{"formula": "In3AlAs2P2", "sg": "Pmm2", "xc": "r²SCAN", "volume [Å^3/atom]": 26}